Computed values

At the PBEsol level, the band of the rock of CH3 bonded to C (the 2nd highest in wavenumber of 5 such; 2 modes per cell) at the reacting site after the step O-HfCl3* + tBuOH → O-HfCl2(OtBu)* + HCl (earlier: HfCl4 binds at O-H and loses Cl as HCl) on hydroxylated α-cristobalite SiO<sub>2</sub>(101) (single silanols, 4.9 OH/nm²) (computational cell 1.6 nm² in area) (remark: not checked against measurements; the product may have lower forms) shows an out-of-plane IR intensity per cell of 15 km/mol.

According to r2SCAN+rVV10, the band of the Si-H stretch of SiH2 bonded to Cl and Ge (the lower in wavenumber of 2 such; one mode per cell) at the reacting site after the step SiH2Cl2(g) → SiH2Cl* + Cl* (at two bonded surface atoms (bare Si and bare Ge)) on Si(110) surface with all other sites capped by H (computational cell 1.3 nm² in area) (remark: not checked against measurements; the product may have lower forms) has an out-of-plane IR intensity per cell of 9.5 km/mol.